{"formula": "amorphous Al2O3 with 7.2 OH/nm²", "case": "reaction SiH3(nBu) → SiH2(nBu)* + H* (SiH3(nBu) = butylsilane), 1.11 nm² cell", "xc": "r²SCAN+rVV10", "remark": "this method missed its lab check on barriers; one patch of a glass that a learned potential made; the slab has a lower form", "energy of the transition state with respect to the separated reactants [eV]": 0.18}
{"formula": "amorphous phase of TiSi2O6", "case": "reaction Ti-O + H2O → Ti-OH + H-O of one molecule with one Ti-O bond, at one 1.81 Å bond picked as typical, with the attacked Ti bonded to 4 O, and the leaving O to 1 Si and 1 Ti at an angle of 155° to the bond", "xc": "r²SCAN on r²SCAN+rVV10 geometries", "remark": "barely checked against measurements; a learned potential made the glass; probably about 0.2 eV too low, to judge by coupled cluster on molecules; the search is unsure in glasses with a metal; the attacked bond doesn't fully break", "relative TS energy ΔETS (w.r.t. the gas-phase reactant and guest-free glass) [eV]": 0.45}
{"formula": "a-Si3N4 surface bearing 4.3 NH2 groups and 4.3 NH groups per nm²", "case": "reaction N-[C4H8O]* + Mo(NtBu)2(NMe2)2 → N-Mo(NtBu)2(NMe2)* + [C4H8O]NMe2* (Mo(NtBu)2(NMe2)2 = bis(tert-butylimido)bis(dimethylamido)molybdenum) at a full inhibitor layer of butanal (bound by butanal → C4H8O*; 0.9 per nm²), 1.16 nm² cell", "xc": "HSE06-D3(BJ)//r²SCAN+rVV10", "remark": "not checked against measurements; from a constrained structure, not a true saddle; its edge-sharing tetrahedra may be unusually reactive; one patch of a glass that a learned potential made; the slab has a lower form", "energy of the transition state with respect to the separated reactants [eV]": 4.27}
{"formula": "amorphous HfO2 with 6.7 OH/nm²", "case": "reaction O-[C6H11]* + HfCl4 → O-HfCl3* + [C6H11]Cl at a full inhibitor layer of 3-hexyne (bound by hexyne + H* → C6H11*; 2.5 per nm²), 1.19 nm² cell", "xc": "rev-vdW-DF2//r²SCAN+rVV10", "remark": "not checked against measurements; from a constrained structure, not a true saddle; one patch of a glass that a learned potential made", "energy of the transition state with respect to the separated reactants [eV]": 0.82, "Ea from the adsorbed state [eV]": 1.88}
{"formula": "amorphous SiO2 with 4.1 OH/nm²", "case": "reaction O-H* + Ru(tmm)(CO)3 → O-Ru(CO)3(tmm·H)* (Ru(tmm)(CO)3 = tricarbonyl(trimethylenemethane)ruthenium) at a full inhibitor layer of pivalic acid (bound by tBuCOOH + OH* → C5H9O2* + H2O; 2.8 per nm²), 1.45 nm² cell", "xc": "ωB97M-V//r²SCAN+rVV10", "remark": "not checked against measurements; one patch of a glass that a learned potential made; the slab has a lower form", "energy of the transition state with respect to the separated reactants [eV]": 1.68, "Ea from the adsorbed state [eV]": 2.41, "ΔETS = ETS(with inhibitor) − ETS(without inhibitor), best site on each surface [eV]": 1.55, "reaction energy from the separated reactants to the adsorbed products [eV]": 0.20}
{"formula": "bare Cu(111)", "case": "reaction [C2H5S]* + Ru(EtCp)2 → EtCp* + [C2H5S]Ru(EtCp) (Ru(EtCp)2 = bis(ethylcyclopentadienyl)ruthenium) at a full inhibitor layer of ethanethiol (bound by EtSH → C2H5S* + ½ H2; 6.1 per nm²), 1.48 nm² cell", "xc": "r²SCAN+rVV10", "remark": "not checked against measurements; a higher saddle may lie on the way; a surface atom is drawn up, over an unknown barrier; an inhibitor lifts off the surface, over an unknown barrier; from a constrained structure, not a true saddle", "energy of the transition state with respect to the separated reactants [eV]": 3.80, "Ea from the adsorbed state [eV]": 4.29}
{"formula": "clean (100) surface of TiN", "case": "reaction Mo(MeCp)(CO)2(NO) → O* + C8H7MoNO2* (Mo(MeCp)(CO)2(NO) = dicarbonyl(methylcyclopentadienyl)(nitrosyl)molybdenum) at a full inhibitor layer of acetic acid (bound by AcOH → C2H3O2* + ½ H2; 5.6 per nm²), less one molecule per cell,, 1.78 nm² cell", "xc": "rev-vdW-DF2//r²SCAN+rVV10", "remark": "not checked against measurements", "energy of the transition state with respect to the separated reactants [eV]": -0.33, "ΔETS = ETS(with inhibitor) − ETS(without inhibitor), best site on each surface [eV]": 1.42}
{"formula": "hydrogenated amorphous silicon carbonitride (SiCN:H) with 39% H (modelled as Si36N22C28H54)", "case": "reaction Si-H + H2 → Si-H + H2 of one molecule with one Si-H bond, at one 1.5 Å bond picked as typical, with the attacked Si bonded to 1 H, 1 N and 2 C, and the leaving H to 1 Si", "xc": "r²SCAN on r²SCAN+rVV10 geometries", "remark": "barely checked against measurements; the glass is a bond-switching model; other bonds change too; probably about 0.2 eV too low, to judge by coupled cluster on molecules", "relative TS energy ΔETS (w.r.t. the gas-phase reactant and guest-free glass) [eV]": 2.64, "energy barrier relative to the most stable pre-reaction complex at the bond [eV]": 2.65}
{"formula": "amorphous MoO3 with 4.1 OH per nm² (a model of molybdenum's native oxide)", "case": "reaction O-H* + MoO2Cl2 → O-MoO2Cl* + HCl at a full inhibitor layer of 3-hexyne (bound by hexyne + H* → C6H11*; 2.7 per nm²), less one molecule per cell,, 1.46 nm² cell", "xc": "HSE06-D3(BJ)//r²SCAN+rVV10", "remark": "not checked against measurements; from a constrained structure, not a true saddle; one patch of a glass that a learned potential made; the products lie above the transition state", "energy of the transition state with respect to the separated reactants [eV]": 0.21, "ΔETS = ETS(with inhibitor) − ETS(without inhibitor), best site on each surface [eV]": -0.05}
{"formula": "Ru(0001) (clean surface)", "case": "reaction [C3H7O]* + Hf(NMe2)4 → NMe2* + [C3H7O]Hf(NMe2)3 (Hf(NMe2)4 = tetrakis(dimethylamido)hafnium) at a full inhibitor layer of isopropanol (bound by iPrOH → C3H7O* + ½ H2; 3.8 per nm²), 1.57 nm² cell", "xc": "r²SCAN+rVV10", "remark": "not checked against measurements; the top may be a constrained point on the way into the layer", "energy of the transition state with respect to the separated reactants [eV]": 0.91}
{"formula": "Co(0001) (clean surface)", "case": "reaction C6H6N* + H2O → aniline + OH* at a full inhibitor layer of aniline (bound by aniline → C6H6N* + ½ H2; 2.0 per nm²), 1.47 nm² cell", "xc": "optB88-vdW//r²SCAN+rVV10", "remark": "r2SCAN+rVV10 missed its lab check on layers' densities and losses; an unconfirmed saddle; the reference surface isn't in its lowest form; the saddle covers only part of the step; the top comes before the co-reactant splits", "energy of the transition state with respect to the separated reactants [eV]": -0.48}
{"formula": "amorphous SiBCN (hydrogen content 8 at.%, cell composition Si28B24N54C8H10)", "case": "reaction B-N + H2O → B-OH + H-N of one molecule with one B-N bond, at one 1.44 Å bond picked for a low product, with the attacked B bonded to 2 N and 1 C, and the leaving N to 1 H and 2 B at angles of 104° and 114° to the bond", "xc": "PBE0-D3(BJ) on r²SCAN+rVV10 geometries", "remark": "barely checked against measurements; the glass is a bond-switching model; this glass's gap and easiest reactions may be those of defects; probably about 0.2 eV too low, to judge by coupled cluster on molecules", "relative TS energy ΔETS (w.r.t. the gas-phase reactant and guest-free glass) [eV]": 1.10, "energy barrier relative to the most stable pre-reaction complex at the bond [eV]": 1.25}
{"formula": "W(110) (clean surface)", "case": "reaction MoO2Cl2 → MoO2Cl* + Cl* at a full inhibitor layer of aniline (bound by aniline → C6H6N* + ½ H2; 2.0 per nm²), 1.48 nm² cell", "xc": "r²SCAN+rVV10", "remark": "not checked against measurements; an unconfirmed saddle", "energy of the transition state with respect to the separated reactants [eV]": -5.02}
{"formula": "Si36O75H6 model of amorphous SiO2 with a 1:6 OH-to-Si ratio", "case": "reaction Si-OH + HF → Si-F + H2O of one molecule with one Si-OH bond, at one 1.61 Å bond picked as typical, with the attacked Si bonded to 4 O, and the leaving O to 1 H and 1 Si at an angle of 127° to the bond", "xc": "PBE0-D3(BJ) on r²SCAN+rVV10 geometries", "remark": "barely checked against measurements; the glass is a bond-switching model; probably about 0.2 eV too low, to judge by coupled cluster on molecules; the highest of 2 saddles", "relative TS energy ΔETS (w.r.t. the gas-phase reactant and guest-free glass) [eV]": 0.74, "energy barrier relative to the most stable pre-reaction complex at the bond [eV]": 1.19}
{"formula": "methylated silica glass (SiCOH) with three Si atoms for every two methyl groups (simulation cell Si27C18O45H54)", "case": "reaction Si-O + NH3 → Si-NH2 + H-O of one molecule with one Si-O bond, at one 1.63 Å bond picked as typical, with the attacked Si bonded to 3 O and 1 C, and the leaving O to 2 Si at an angle of 148° to the bond", "xc": "PBE0-D3(BJ) on r²SCAN+rVV10 geometries", "remark": "barely checked against measurements; the glass is a bond-switching model; probably about 0.2 eV too low, to judge by coupled cluster on molecules", "relative TS energy ΔETS (w.r.t. the gas-phase reactant and guest-free glass) [eV]": 1.76, "energy barrier relative to the most stable pre-reaction complex at the bond [eV]": 1.92}
{"formula": "borophosphosilicate glass (Si28B6P4O75, B:P:Si = 3:2:14)", "case": "reaction P-O + NH3 → P-NH2 + H-O of one molecule with one P-O bond, mean over 3 typical bonds", "xc": "PBE0-D3(BJ) on r²SCAN+rVV10 geometries", "remark": "barely checked against measurements; the glass is a bond-switching model; probably about 0.2 eV too low, to judge by coupled cluster on molecules; at some sites a higher saddle may lie on the way; at some sites the H passes by way of another atom", "relative TS energy ΔETS (w.r.t. the gas-phase reactant and guest-free glass) [eV]": 1.61}
{"formula": "model ruthenium native oxide, disordered RuO2 on Ru(0001), OH density 3.8 per nm²", "case": "reaction O-H* + Ru(tmm)(CO)3 → O-Ru(CO)3(tmm·H)* (Ru(tmm)(CO)3 = tricarbonyl(trimethylenemethane)ruthenium) at a full inhibitor layer of bis(dimethylamino)dimethylsilane (bound by SiMe2(NMe2)2 + H* → SiC4H12N* + C2H7N; 1.9 per nm²), less one molecule per cell,, 1.57 nm² cell", "xc": "rev-vdW-DF2//r²SCAN+rVV10", "remark": "not checked against measurements; from a constrained structure, not a true saddle; its electronic state is in doubt; one patch of a glass that a learned potential made; the true top may be higher", "energy of the transition state with respect to the separated reactants [eV]": 0.23, "Ea from the adsorbed state [eV]": 0.91, "ΔETS = ETS(with inhibitor) − ETS(without inhibitor), best site on each surface [eV]": 0.13}
{"formula": "amorphous TiO2 with 4.1 OH/nm²", "case": "reaction Ru(tmm)(CO)3 → Ru(tmm)(CO)2* + CO (Ru(tmm)(CO)3 = tricarbonyl(trimethylenemethane)ruthenium) at a full inhibitor layer of pyridine (bound by pyridine + H* → C5H6N*; 1.4 per nm²), less one molecule per cell,, 1.46 nm² cell", "xc": "ωB97M-V//r²SCAN+rVV10", "remark": "not checked against measurements; an unconfirmed saddle; one patch of a glass that a learned potential made", "energy of the transition state with respect to the separated reactants [eV]": 0.96, "Ea from the adsorbed state [eV]": 1.65}
{"formula": "a-SiC:H (42 at.% H, Si40C44H60)", "case": "reaction Si-C + H2O → Si-OH + H-C of one molecule with one Si-C bond, at one 1.88 Å bond picked as typical, with the attacked Si bonded to 4 C, and the leaving C to 2 H and 2 Si at angles of 107°, 108° and 111° to the bond", "xc": "r²SCAN on r²SCAN+rVV10 geometries", "remark": "barely checked against measurements; the glass is a bond-switching model; probably about 0.2 eV too low, to judge by coupled cluster on molecules", "relative TS energy ΔETS (w.r.t. the gas-phase reactant and guest-free glass) [eV]": 2.73, "energy barrier relative to the most stable pre-reaction complex at the bond [eV]": 2.98}